Simulation summary

formula	space group	system	theory	remark	result
trigonal Y3Ag3Si2Ge	#157	antimony substituting for silicon, on 1 of 6 sublattice sites	vdW-DF-C09	-	DOS near EF (about ±0.4 eV) 0.237 states/eV per atom
monoclinic TaNbMoP3	#8	(010) facet, 4.9 Å slab	AM05	-	DOS near EF (about ±0.2 eV) 0.464 states/eV per atom
VMoRu	P4/nmm	(100) surface, 4.5 Å film	r2SCAN+D3(BJ)	doubtful	work function φ 3.99 eV
monoclinic ordered In0.6Ga0.4P0.4As0.6	#8	-	HSE06	-	shortest interatomic distance 2.372 Å
tetragonal NbIr2	#141	(001) facet, 12.0 Å slab	N12	doubtful: it includes the strain energy of another functional's geometry	surface energy per unit area 3.14 J/m²
SrSc2In3	P4/mmm	-	PBEsol	-	lowest optical phonon frequency at Γ (imaginary shown as negative) 69.65 1/cm
ScRhZn4	F-43m	Nb substituting for Sc, 1 in 4	PBEsol+DMFT	-	largest lasting magnetic moment of any d shell in the paramagnetic regime 1.066 μ_B; highest instantaneous on-site magnetic moment of the d electrons 2.031 μ_B
monoclinic Ba2Sr3CaO6	#5	-	HSE06	-	ΔE_mix vs. C2/m Sr5CaO6 and C2/m Ba5CaO6 18.50 meV atom⁻¹
trigonal ordered Ba0.5Sr0.5CuSi	#164	(11-20) facet, 4.1 Å slab	SG4	-	DOS near EF (about ±0.2 eV) 0.901 states/eV per atom
Ga5P2AsSb2	Imm2	-	r2SCAN+rVV10	-	average volume per atom 23.7 Å^3/atom
cubic PdHg	#198	(001) facet, 13.0 Å slab	HSE06	doubtful: it includes the strain energy of another functional's geometry	surface energy per unit area 0.70 J/m²
Zr3RhCo2Ga3	-	(10-10) film, about 12 Å thick (on the ordered crystal's own axes)	PBEsol	-	cell parameter a 3.372 Å; unit-cell edge length b 6.928 Å; mean nearest-neighbor separation 2.528 Å; thickness d from the bottommost to the topmost atom 10.39 Å